Relaxed structures from a DFT study of these cases:
- a Si dangling bond (backed by two Si and one O) with added H near the interface of Hf0.5Zr0.5O2/SiO2 on Si(001)
- a Si dangling bond (backed by two Si and one O) near the interface of Hf0.5Zr0.5O2/SiO2 on Si(001)

They can include metastable forms and reference structures, such as a clean host or a free molecule. Learned potentials proposed many of the starting structures, and made any amorphous part.

A periodic cell (H5Hf17O130Si122Zr16, net moment 1 μB), relaxed in r2SCAN:
290
Lattice="10.8885 0 0 0 10.8885 0 1.0861 -0.355 38.0228" pbc="T T T"
O 2.843 2.742 0.141
O 8.318 8.122 0.192
Si 4.028 3.861 0.285
Si 9.464 9.275 0.26
Si 1.589 1.734 0.414
Si 2.011 7.053 0.378
Si 4.117 9.389 0.408
Si 7.207 6.975 0.493
Si 7.509 1.801 0.57
Si 9.186 3.575 0.604
Si 0.248 8.152 1.536
Si 2.837 0.056 1.597
Si 8.487 0.024 1.715
Si 5.673 2.791 1.65
Si 3.029 5.466 1.726
Si 5.639 8.197 1.743
Si 8.316 5.389 1.787
Si 0.099 2.757 1.861
Si 4.268 1.385 2.97
Si 9.793 6.793 2.992
Si 1.549 9.532 2.984
Si 7.037 9.579 3.048
Si 1.559 4.158 3.074
Si 4.348 6.807 3.13
Si 9.78 1.289 3.209
Si 6.93 4.117 3.15
Si 5.619 0.031 4.378
Si 2.924 2.739 4.382
Si 8.335 2.714 4.442
Si 0.214 5.489 4.447
Si 2.918 8.192 4.383
Si 8.4 8.155 4.361
Si 5.648 5.47 4.533
Si 0.27 10.818 4.487
Si 1.6 1.37 5.797
Si 6.931 1.4 5.776
Si 4.245 4.093 5.803
Si 9.73 4.089 5.785
Si 1.577 6.846 5.783
Si 7.06 6.837 5.808
Si 9.769 9.444 5.783
Si 4.285 9.548 5.766
H 9.399 0.851 5.964
Si 8.442 0.094 7.05
Si 2.923 5.49 7.14
Si 5.678 8.21 7.136
Si 2.955 0.025 7.166
Si 0.221 2.739 7.153
Si 5.616 2.754 7.153
Si 8.397 5.456 7.171
Si 0.225 8.142 7.183
Si 4.312 1.39 8.537
Si 9.738 1.396 8.537
Si 1.576 4.133 8.5
Si 7.002 4.093 8.51
Si 4.31 6.829 8.499
Si 1.576 9.538 8.511
Si 7.055 9.569 8.495
Si 9.75 6.807 8.553
Si 5.716 0.046 9.867
Si 11.071 -0.012 9.859
Si 8.35 2.731 9.886
Si 2.961 2.8 9.853
Si 5.658 5.462 9.874
Si 11.111 5.452 9.902
Si 2.962 8.194 9.868
Si 8.383 8.196 9.882
Si 1.574 1.396 11.098
Si 9.695 4.103 11.223
Si 1.596 6.836 11.234
Si 7.001 6.834 11.234
Si 4.373 9.552 11.202
Si 7.033 1.374 11.309
Si 4.327 4.12 11.289
Si 9.716 9.548 11.289
Si 2.987 0.101 12.418
Si 11.069 2.668 12.459
Si 2.974 5.529 12.623
Si 8.35 5.483 12.598
Si 5.692 8.199 12.644
Si 11.122 8.187 12.601
Si 8.338 -0.024 12.717
Si 5.685 2.746 12.681
Si 1.54 4.055 13.733
Si 1.684 9.624 13.765
Si 4.291 1.326 13.956
Si 9.792 1.337 13.954
Si 9.745 6.832 13.958
Si 7.023 4.138 14.053
Si 4.265 6.936 14.063
Si 7.01 9.496 14.174
Si 2.634 2.53 15.089
Si 10.95 5.197 15.097
Si 0.569 0.198 15.187
Si 8.737 2.984 15.217
Si 3.289 8.787 15.244
Si 5.857 5.784 15.335
Si 5.105 10.414 15.266
Si 8.249 7.864 15.481
O 1.575 1.407 15.635
O 9.858 4.097 15.706
O 7.069 6.781 15.792
H 0.857 5.826 16.174
O 3.071 3.341 16.428
O 8.183 2.211 16.548
O 11.213 10.259 16.587
H 5.382 -0.043 16.667
O 5.105 5.437 16.74
O 2.499 8.659 16.709
O 8.919 8.129 16.966
Si 1.296 9.373 17.56
O 6.484 3.595 17.909
Si 7.86 2.752 18.04
Si 2.595 3.399 17.974
O 10.031 5.937 17.989
O 1.07 3.996 18.079
Si 5.309 4.681 18.146
Si 9.79 7.528 18.208
O 11.233 8.261 18.248
O 9.229 3.501 18.532
O 2.674 1.917 18.593
Si 10.508 4.524 18.649
O 3.826 4.23 18.658
O 1.983 10.274 18.717
O 7.437 1.55 19.007
O 5.93 5.613 19.317
Si 2.073 0.775 19.549
O 9.003 7.76 19.636
O 11.456 1.277 19.917
O 6.645 10.116 20.003
O 10.752 4.792 20.217
Si 7.522 0.582 20.286
O 9.118 0.278 20.453
Si 6.383 5.239 20.829
O 2.941 0.607 20.898
Si 10.381 1.046 21.077
O 7.838 4.599 21.09
Si 9.211 8.033 21.227
Hf 6 8.841 21.34
O 5.304 4.187 21.471
O 6.37 6.712 21.529
O 10.406 8.986 21.549
O 7.081 1.243 21.683
O 3.277 5.778 21.706
Zr 9.742 4.501 21.831
O 10.032 2.438 21.906
O 4.149 8.263 21.935
O 9.353 6.639 22.102
O 7.875 8.627 22.051
O 2.872 3.163 22.198
Si 3.91 4.384 22.234
O 1.554 7.692 22.194
O 11.018 0.302 22.373
Si 3.027 7.2 22.418
O 5.401 10.31 22.611
Hf 3.164 1.063 22.809
Zr 0.688 9.243 23.146
O 11.319 4.818 23.174
O 2.578 9.992 23.311
Zr 7.602 6.671 23.369
Hf 6.59 0.879 23.577
O 4.907 1.971 23.618
O 1.603 1.833 23.765
O 3.855 4.612 23.893
O 6.475 5.041 23.854
Hf 10.441 1.566 23.981
O 8.421 1.993 24.035
O 8.873 4.895 23.963
O 3.349 7.214 24.091
O 5.885 7.64 24.094
Hf 1.862 3.842 24.212
Zr 4.438 9.221 24.168
O 11.486 7.847 24.722
Zr 10.444 6.037 24.788
O 8.741 7.482 24.841
O 10.631 10.651 24.794
O 6.26 10.17 24.924
Hf 5.046 5.95 25.027
O 3.723 0.342 25.111
Zr 7.527 3.639 25.065
O 10.999 3.096 25.298
O 1.408 5.486 25.511
O 6.59 1.697 25.587
Zr 4.549 2.228 25.792
O 2.707 3.03 25.953
O 5.598 4.048 25.97
Hf 2.158 7.33 26.067
O 3.717 8.775 26.088
O 6.719 6.286 26.363
O 3.779 6.055 26.566
O 8.633 9.757 26.59
O 9.794 6.002 26.667
Zr 6.829 -0.243 26.813
Hf 8.31 7.594 26.846
Hf 10.535 10.452 26.842
O 1.465 0.797 26.919
O 1.272 9.13 26.932
O 8.005 3.756 26.971
Zr 3.029 10.482 26.971
O 9.939 1.482 27.112
Hf 0.927 2.735 27.203
O 4.724 0.882 27.406
O 6.522 8.798 27.625
Zr 6.5 4.931 27.944
O 1.892 6.876 28.106
O 9.959 7.926 28.116
O 7.295 1.139 28.247
O 10.397 3.931 28.268
O 2.244 3.761 28.393
Hf 8.884 2.514 28.464
O 4.905 3.645 28.476
Zr 3.354 5.473 28.558
O 8.024 6.181 28.612
Hf 9.956 5.866 28.834
O 5.213 6.401 28.922
O 10.609 10.341 28.935
O 2.774 9.707 28.956
Zr 11.711 8.518 29.061
Zr 5.614 1.881 29.271
O 0.904 1.87 29.431
O 7.293 3.472 29.475
Hf 5.777 8.329 29.463
O 5.416 10.466 29.72
O 3.729 1.497 29.959
O 11.075 6.93 30.208
Hf 2.348 2.953 30.283
O 9.25 1.882 30.357
O 2.911 5.087 30.454
O 7.382 8.196 30.46
Hf 3.614 10.359 30.597
Zr 10.882 0.491 30.673
O 9.541 4.682 30.808
O 4.417 8.468 30.974
O 0.901 9.365 30.983
O 5.832 2.52 31.328
Zr 7.912 3.255 31.493
O 1.971 0.865 31.684
O 1.038 3.685 31.723
Si 10.569 4.51 32.034
Si 7.708 8.415 32.026
O 3.484 3.357 32.163
O 7.073 4.966 32.155
Hf 11.161 7.865 32.232
O 2.393 7.215 32.341
O 9.17 7.86 32.295
O 9.876 0.121 32.394
O 7.461 9.967 32.384
Si 4.826 2.599 32.609
Zr 2.508 5.177 32.559
O 7.784 1.714 32.73
O 11.217 5.816 32.717
O 3.215 9.839 32.776
O 6.501 7.614 32.86
Si 8.394 0.255 33.021
O 4.277 1.112 32.992
O 4.732 5.956 33.047
Hf 4.058 7.958 33.038
Si 2.759 0.478 33.077
O 9.752 3.601 33.144
Si 6.379 5.96 33.189
O 5.435 3.329 33.935
O 11.202 8.724 34.019
O 1.931 0.78 34.396
O 2.432 5.218 34.521
O 8.234 0.066 34.641
O 7.192 5.844 34.597
Si 9.979 3.443 34.804
O 3.412 7.637 34.901
O 11.505 2.886 35.141
O 8.786 2.511 35.334
O 9.263 7.473 35.329
O 3.48 2.553 35.413
O 9.639 4.916 35.367
Si 1.952 1.96 35.521
Si 5.106 2.813 35.464
Si 2.444 6.478 35.538
Si 10.757 8.152 35.452
O 6.191 1.587 35.618
Si 8.491 6.067 35.56
Si 7.802 1.252 35.65
O 11.825 6.998 35.834
O 5.432 3.825 36.703
O 10.806 9.243 36.686
O 1.858 1.278 36.989
O 2.881 5.902 36.995
O 8.156 0.794 37.149
O 7.87 6.003 37.06
H 5.855 9.594 37.216
H 10.767 3.633 37.297
O 4.117 7.898 37.963

A periodic cell (H5Hf17O130Si122Zr16, charge +1), relaxed in r2SCAN:
290
Lattice="10.8885 0 0 0 10.8885 0 1.0861 -0.355 38.0228" pbc="T T T"
O 2.855 2.73 0.156
O 8.318 8.109 0.216
Si 9.461 9.265 0.247
Si 4.032 3.859 0.271
Si 1.585 1.735 0.396
Si 2.008 7.046 0.36
Si 4.105 9.39 0.397
Si 7.512 1.796 0.546
Si 7.2 6.961 0.481
Si 9.187 3.572 0.58
Si 0.246 8.148 1.527
Si 2.815 0.051 1.586
Si 5.679 2.784 1.637
Si 8.487 0.02 1.697
Si 3.031 5.464 1.712
Si 5.63 8.19 1.723
Si 0.103 2.769 1.842
Si 8.311 5.37 1.777
Si 4.254 1.382 2.938
Si 9.793 6.775 2.966
Si 1.532 9.532 2.987
Si 7.033 9.568 3.019
Si 1.564 4.16 3.062
Si 4.344 6.805 3.119
Si 9.785 1.296 3.176
Si 6.934 4.099 3.152
Si 5.593 0.012 4.331
Si 8.396 8.134 4.323
Si 2.935 2.742 4.365
Si 8.363 2.701 4.434
Si 0.219 5.491 4.434
Si 2.912 8.19 4.377
Si 0.261 -0.037 4.481
Si 5.65 5.466 4.524
Si 6.918 1.374 5.714
Si 9.761 9.442 5.734
Si 1.623 1.373 5.788
Si 4.26 4.084 5.799
Si 9.735 4.101 5.779
Si 1.572 6.85 5.78
Si 7.064 6.832 5.797
Si 4.281 9.543 5.756
Si 8.148 10.665 6.904
Si 5.64 2.732 7.148
Si 0.298 2.807 7.123
Si 2.939 5.498 7.131
Si 5.66 8.185 7.128
Si 2.966 0.026 7.164
Si 8.403 5.462 7.169
Si 0.213 8.158 7.175
H 9.064 0.875 7.61
Si 4.319 1.39 8.537
Si 7.011 4.094 8.499
Si 1.614 4.167 8.525
Si 4.31 6.819 8.51
Si 1.587 9.534 8.497
Si 9.755 6.811 8.552
Si 6.998 9.516 8.56
Si 9.956 1.595 8.711
Si 11.112 -0.044 9.897
Si 5.697 0.052 9.895
Si 2.979 2.802 9.863
Si 8.341 2.775 9.93
Si 5.665 5.454 9.881
Si 11.116 5.467 9.913
Si 2.965 8.195 9.873
Si 8.39 8.174 9.908
Si 1.594 1.408 11.123
Si 1.603 6.842 11.246
Si 4.365 9.551 11.223
Si 7.04 1.367 11.327
Si 4.338 4.119 11.305
Si 9.71 4.131 11.26
Si 7.001 6.824 11.255
Si 9.708 9.544 11.31
Si 2.993 0.101 12.446
Si 11.074 2.673 12.479
Si 2.981 5.532 12.634
Si 8.351 5.491 12.633
Si 11.128 8.188 12.615
Si 8.341 -0.025 12.74
Si 5.695 2.747 12.698
Si 5.689 8.197 12.658
Si 1.548 4.06 13.747
Si 1.683 9.626 13.781
Si 4.301 1.328 13.976
Si 9.797 1.339 13.97
Si 9.753 6.839 13.981
Si 7.026 4.136 14.078
Si 4.266 6.937 14.078
Si 7.008 9.492 14.19
Si 2.641 2.536 15.106
Si 10.959 5.201 15.117
Si 0.571 0.196 15.206
Si 8.741 2.981 15.239
Si 3.288 8.786 15.262
Si 5.107 10.413 15.286
Si 5.853 5.785 15.355
Si 8.253 7.866 15.502
O 1.581 1.407 15.631
O 9.865 4.097 15.704
O 7.073 6.779 15.787
H 0.873 5.829 16.188
O 3.069 3.351 16.437
O 8.192 2.2 16.558
O 11.214 10.258 16.597
H 5.393 -0.043 16.683
O 2.494 8.656 16.715
O 5.094 5.451 16.751
O 8.92 8.133 16.976
Si 1.296 9.372 17.58
O 6.488 3.606 17.874
Si 2.592 3.4 17.99
O 10.031 5.936 17.979
Si 7.856 2.755 18.051
O 1.068 3.999 18.08
Si 5.312 4.682 18.155
Si 9.789 7.523 18.224
O 11.232 8.257 18.254
O 9.228 3.504 18.528
O 2.672 1.913 18.588
O 3.83 4.228 18.664
Si 10.507 4.528 18.66
O 1.989 10.276 18.721
O 7.411 1.565 19.017
O 5.941 5.609 19.318
Si 2.077 0.778 19.561
O 8.996 7.753 19.639
O 0.571 1.278 19.918
O 6.643 10.117 20
O 10.751 4.803 20.221
Si 7.518 0.583 20.289
O 9.118 0.289 20.428
Si 6.388 5.241 20.837
O 2.949 0.608 20.901
Si 10.377 1.049 21.073
O 7.841 4.597 21.085
Si 9.21 8.036 21.233
Hf 5.999 8.846 21.347
O 5.305 4.189 21.469
O 6.376 6.717 21.527
O 10.411 8.987 21.531
O 7.088 1.236 21.689
O 3.277 5.778 21.701
Zr 9.74 4.502 21.842
O 10.03 2.442 21.899
O 4.148 8.262 21.927
O 9.351 6.642 22.104
O 7.877 8.635 22.054
O 2.875 3.161 22.196
Si 3.911 4.385 22.234
O 1.554 7.692 22.186
O 11.003 0.3 22.37
Si 3.026 7.199 22.413
O 5.392 10.317 22.612
Hf 3.169 1.064 22.818
Zr 0.687 9.242 23.14
O 11.32 4.82 23.172
O 2.573 9.991 23.308
Zr 7.601 6.678 23.374
Hf 6.59 0.879 23.584
O 4.911 1.977 23.622
O 1.599 1.832 23.759
O 6.475 5.046 23.849
O 3.854 4.614 23.892
Hf 10.438 1.564 23.981
O 8.419 1.996 24.034
O 8.874 4.896 23.959
O 3.348 7.216 24.087
O 5.883 7.645 24.089
Hf 1.862 3.842 24.21
Zr 4.433 9.223 24.168
O 11.486 7.846 24.716
Zr 10.444 6.036 24.788
O 8.743 7.484 24.843
O 10.63 10.65 24.791
O 6.257 10.17 24.925
Hf 5.045 5.952 25.023
O 3.72 0.345 25.104
Zr 7.525 3.64 25.062
O 10.997 3.098 25.294
O 1.408 5.486 25.51
O 6.591 1.697 25.591
Zr 4.55 2.232 25.796
O 2.705 3.03 25.949
O 5.597 4.05 25.965
Hf 2.156 7.33 26.063
O 3.714 8.776 26.086
O 6.718 6.285 26.358
O 3.779 6.056 26.564
O 8.63 9.756 26.589
O 9.792 6 26.666
Zr 6.826 -0.247 26.814
Hf 8.308 7.594 26.846
Hf 10.532 10.452 26.837
O 1.462 0.798 26.916
O 1.268 9.129 26.928
O 8.003 3.755 26.97
Zr 3.026 10.483 26.966
O 9.935 1.482 27.106
Hf 0.922 2.735 27.197
O 4.722 0.878 27.404
O 6.521 8.792 27.624
Zr 6.497 4.93 27.939
O 1.886 6.873 28.103
O 9.957 7.924 28.116
O 7.293 1.135 28.248
O 10.394 3.928 28.268
O 2.241 3.758 28.39
Hf 8.881 2.512 28.458
O 4.902 3.636 28.465
Zr 3.349 5.471 28.55
O 8.021 6.178 28.61
Hf 9.953 5.864 28.828
O 5.208 6.395 28.92
O 2.77 9.703 28.95
O 10.605 10.34 28.932
Zr 11.709 8.517 29.054
Zr 5.611 1.877 29.264
O 0.9 1.867 29.431
O 7.288 3.468 29.472
Hf 5.775 8.322 29.458
O 5.41 10.457 29.715
O 3.728 1.492 29.959
O 11.07 6.929 30.209
Hf 2.346 2.948 30.277
O 9.244 1.88 30.356
O 2.91 5.085 30.451
O 7.379 8.189 30.458
Hf 3.609 10.352 30.589
Zr 10.878 0.489 30.667
O 9.535 4.679 30.807
O 4.413 8.461 30.973
O 0.901 9.363 30.979
O 5.831 2.515 31.326
Zr 7.909 3.25 31.483
O 1.969 0.863 31.683
O 1.035 3.684 31.719
Si 10.566 4.508 32.027
Si 7.703 8.414 32.022
O 3.48 3.354 32.161
O 7.072 4.962 32.155
Hf 11.155 7.861 32.217
O 2.387 7.214 32.34
O 9.165 7.861 32.302
O 9.873 0.116 32.391
O 7.453 9.967 32.378
Zr 2.504 5.176 32.545
Si 4.823 2.597 32.602
O 7.782 1.715 32.737
O 11.211 5.813 32.715
O 3.216 9.838 32.776
O 6.497 7.612 32.859
Si 8.39 0.252 33.011
O 4.275 1.115 33.004
O 4.727 5.953 33.045
Hf 4.055 7.956 33.028
Si 2.759 0.476 33.072
O 9.753 3.595 33.141
Si 6.373 5.958 33.181
O 5.433 3.33 33.93
O 11.204 8.715 34.016
O 1.931 0.779 34.395
O 2.423 5.209 34.517
O 8.231 0.059 34.636
O 7.185 5.841 34.596
Si 9.977 3.439 34.793
O 3.409 7.631 34.902
O 11.502 2.886 35.145
O 8.791 2.507 35.343
O 9.26 7.468 35.339
O 3.479 2.554 35.426
O 9.636 4.91 35.366
Si 10.756 8.142 35.44
Si 1.95 1.962 35.508
Si 5.104 2.812 35.451
Si 8.488 6.059 35.547
Si 2.44 6.472 35.524
Si 7.799 1.248 35.634
O 6.19 1.589 35.621
O 11.824 6.995 35.847
O 5.431 3.824 36.699
O 10.796 9.236 36.682
O 1.853 1.282 36.984
O 2.876 5.892 36.989
O 8.147 0.783 37.14
O 7.869 5.991 37.055
H 5.844 9.61 37.216
H 10.773 3.65 37.285
O 4.11 7.897 37.959

A periodic cell (H5Hf17O130Si122Zr16, charge +1), relaxed in r2SCAN:
290
Lattice="10.8885 0 0 0 10.8885 0 1.0861 -0.355 38.0228" pbc="T T T"
O 2.852 2.75 0.158
O 8.32 8.129 0.215
Si 9.457 9.291 0.243
Si 4.029 3.878 0.269
Si 1.585 1.753 0.401
Si 2.009 7.069 0.359
Si 4.106 9.411 0.403
Si 7.513 1.817 0.544
Si 7.202 6.983 0.482
Si 9.188 3.597 0.578
Si 0.246 8.18 1.531
Si 2.818 0.071 1.603
Si 5.681 2.804 1.638
Si 8.478 0.041 1.707
Si 3.026 5.484 1.718
Si 5.633 8.216 1.735
Si 0.099 2.79 1.847
Si 8.313 5.393 1.785
Si 4.277 1.394 2.944
Si 9.793 6.811 2.964
Si 1.526 9.556 2.997
Si 7.035 9.588 3.037
Si 1.565 4.176 3.063
Si 4.342 6.826 3.118
Si 9.782 1.315 3.18
Si 6.93 4.12 3.151
Si 8.413 8.171 4.349
Si 5.613 0.041 4.37
Si 2.943 2.748 4.359
Si 8.35 2.724 4.445
Si 0.22 5.528 4.428
Si 2.909 8.214 4.39
Si 0.247 -0.021 4.501
Si 5.645 5.486 4.53
Si 1.603 1.417 5.776
Si 6.944 1.39 5.764
Si 4.24 4.109 5.792
Si 9.724 4.149 5.755
Si 1.557 6.885 5.788
Si 7.05 6.866 5.793
Si 9.708 9.52 5.779
Si 4.266 9.574 5.769
Si 8.283 -0.013 7.082
Si 0.241 2.83 7.097
Si 5.619 2.754 7.139
Si 2.906 5.5 7.139
Si 5.655 8.213 7.141
Si 2.92 0.04 7.185
Si 8.384 5.485 7.164
Si 11.084 8.209 7.185
H 10.899 0.227 7.494
Si 9.917 1.182 8.281
Si 4.318 1.384 8.527
Si 1.58 4.144 8.512
Si 7.045 4.051 8.48
Si 4.335 6.788 8.491
Si 9.753 6.822 8.541
Si 1.598 9.515 8.549
Si 7.018 9.546 8.525
Si 5.693 0.028 9.888
Si 8.39 2.675 9.857
Si 2.962 2.783 9.853
Si 5.69 5.417 9.882
Si 11.108 5.458 9.902
Si 2.995 8.15 9.883
Si 8.379 8.183 9.896
Si 11.111 -0.069 9.951
Si 1.585 1.393 11.126
Si 9.702 4.07 11.192
Si 1.602 6.817 11.238
Si 7.007 6.812 11.236
Si 4.37 9.531 11.219
Si 7.056 1.349 11.29
Si 4.334 4.094 11.286
Si 9.7 9.523 11.324
Si 2.987 0.073 12.452
Si 11.077 2.667 12.481
Si 8.346 5.45 12.601
Si 2.978 5.509 12.633
Si 11.13 8.16 12.619
Si 8.332 -0.041 12.746
Si 5.702 2.729 12.683
Si 5.699 8.184 12.663
Si 1.55 4.045 13.752
Si 1.682 9.595 13.783
Si 4.313 1.302 13.965
Si 9.802 1.321 13.96
Si 9.747 6.796 13.955
Si 7.03 4.113 14.059
Si 4.264 6.921 14.065
Si 7.013 9.477 14.195
Si 2.648 2.515 15.104
Si 10.962 5.184 15.124
Si 0.576 0.175 15.21
Si 8.747 2.96 15.24
Si 3.29 8.768 15.27
Si 5.113 10.396 15.294
Si 5.853 5.766 15.351
Si 8.259 7.837 15.495
O 1.595 1.379 15.626
O 9.867 4.078 15.705
O 7.07 6.761 15.784
H 0.86 5.83 16.195
O 3.077 3.326 16.436
O 8.191 2.186 16.559
O 11.22 10.241 16.603
H 5.394 -0.06 16.692
O 5.094 5.429 16.744
O 2.501 8.641 16.725
O 8.934 8.102 16.965
Si 1.3 9.355 17.588
O 6.499 3.602 17.876
Si 2.599 3.381 17.99
O 10.035 5.915 17.985
Si 7.861 2.742 18.053
O 1.075 3.982 18.078
Si 5.316 4.67 18.155
Si 9.795 7.502 18.224
O 11.237 8.237 18.256
O 9.238 3.481 18.53
O 2.676 1.894 18.588
O 3.835 4.21 18.662
Si 10.515 4.507 18.665
O 1.989 10.259 18.731
O 7.408 1.554 19.016
O 5.938 5.603 19.315
Si 2.078 0.764 19.567
O 8.998 7.742 19.635
O 0.573 1.269 19.92
O 6.642 10.109 20.001
O 10.759 4.784 20.224
Si 7.518 0.574 20.29
O 9.118 0.283 20.426
Si 6.388 5.237 20.835
O 2.95 0.599 20.907
Si 10.376 1.043 21.075
O 7.842 4.592 21.08
Si 9.212 8.029 21.229
Hf 5.998 8.841 21.351
O 5.306 4.186 21.469
O 6.376 6.713 21.524
O 10.413 8.981 21.526
O 7.09 1.23 21.69
O 3.278 5.773 21.702
Zr 9.739 4.496 21.844
O 10.028 2.436 21.899
O 4.145 8.259 21.924
O 9.352 6.636 22.101
O 7.88 8.63 22.051
O 2.877 3.156 22.197
Si 3.912 4.381 22.235
O 1.553 7.687 22.188
O 10.999 0.295 22.372
Si 3.026 7.196 22.413
O 5.392 10.315 22.614
Hf 3.169 1.061 22.824
Zr 0.685 9.238 23.139
O 11.32 4.817 23.172
O 2.571 9.987 23.31
Zr 7.603 6.676 23.373
Hf 6.59 0.877 23.586
O 4.913 1.977 23.622
O 1.597 1.83 23.759
O 6.475 5.045 23.849
O 3.854 4.612 23.893
Hf 10.437 1.562 23.983
O 8.418 1.995 24.034
O 8.873 4.894 23.958
O 3.349 7.214 24.086
O 5.884 7.645 24.084
Hf 1.861 3.84 24.211
Zr 4.432 9.221 24.169
O 11.485 7.844 24.716
Zr 10.444 6.034 24.789
O 8.743 7.484 24.841
O 10.628 10.647 24.792
O 6.255 10.169 24.927
Hf 5.045 5.952 25.022
O 3.718 0.347 25.101
Zr 7.525 3.639 25.062
O 10.997 3.097 25.295
O 1.408 5.485 25.51
O 6.591 1.697 25.592
Zr 4.55 2.234 25.796
O 2.705 3.029 25.95
O 5.597 4.051 25.965
Hf 2.156 7.33 26.064
O 3.713 8.777 26.086
O 6.717 6.288 26.356
O 3.779 6.057 26.563
O 8.628 9.758 26.589
O 9.792 6.001 26.666
Zr 6.824 -0.244 26.815
Hf 8.307 7.596 26.845
Hf 10.53 10.453 26.838
O 1.46 0.799 26.916
O 1.267 9.131 26.927
O 8.003 3.758 26.969
Zr 3.024 10.485 26.965
O 9.934 1.483 27.107
Hf 0.922 2.737 27.199
O 4.719 0.88 27.403
O 6.52 8.794 27.624
Zr 6.496 4.934 27.938
O 1.886 6.875 28.102
O 9.957 7.927 28.113
O 7.291 1.138 28.249
O 10.393 3.931 28.268
O 2.24 3.761 28.39
Hf 8.879 2.515 28.458
O 4.902 3.641 28.465
Zr 3.349 5.474 28.551
O 8.021 6.182 28.608
Hf 9.953 5.868 28.828
O 5.208 6.399 28.921
O 2.769 9.707 28.948
O 10.604 10.343 28.933
Zr 11.709 8.521 29.053
Zr 5.609 1.882 29.265
O 0.9 1.87 29.43
O 7.288 3.473 29.471
Hf 5.773 8.327 29.459
O 5.408 10.462 29.714
O 3.726 1.498 29.96
O 11.069 6.935 30.208
Hf 2.344 2.953 30.278
O 9.245 1.886 30.356
O 2.908 5.091 30.451
O 7.378 8.197 30.458
Hf 3.607 10.358 30.588
Zr 10.877 0.494 30.667
O 9.534 4.686 30.806
O 4.411 8.467 30.972
O 0.903 9.369 30.978
O 5.829 2.522 31.325
Zr 7.908 3.258 31.483
O 1.968 0.87 31.684
O 1.034 3.691 31.719
Si 10.565 4.516 32.027
Si 7.702 8.42 32.022
O 3.478 3.361 32.162
O 7.071 4.969 32.156
Hf 11.154 7.868 32.217
O 2.387 7.221 32.339
O 9.164 7.867 32.299
O 9.871 0.122 32.391
O 7.452 9.973 32.379
Zr 2.503 5.183 32.547
Si 4.822 2.604 32.602
O 7.781 1.722 32.734
O 11.211 5.821 32.714
O 3.216 9.846 32.775
O 6.495 7.619 32.858
Si 8.389 0.259 33.012
O 4.274 1.122 33.004
O 4.726 5.96 33.047
Hf 4.055 7.964 33.028
Si 2.758 0.484 33.073
O 9.751 3.605 33.142
Si 6.372 5.966 33.182
O 5.431 3.339 33.929
O 11.202 8.727 34.012
O 1.931 0.788 34.396
O 2.419 5.223 34.518
O 8.229 0.07 34.636
O 7.184 5.85 34.597
Si 9.975 3.451 34.795
O 3.407 7.645 34.901
O 11.5 2.895 35.146
O 8.787 2.519 35.341
O 9.257 7.481 35.335
O 3.477 2.565 35.424
O 9.635 4.922 35.366
Si 10.752 8.157 35.438
Si 1.949 1.972 35.51
Si 5.103 2.824 35.451
Si 8.487 6.072 35.548
Si 2.436 6.487 35.523
Si 7.798 1.26 35.635
O 6.188 1.601 35.622
O 11.821 7.012 35.846
O 5.428 3.838 36.696
O 10.79 9.255 36.676
O 1.855 1.293 36.987
O 2.873 5.913 36.99
O 8.147 0.798 37.14
O 7.87 6.01 37.057
H 5.84 9.636 37.221
H 10.776 3.681 37.285
O 4.118 7.913 37.959
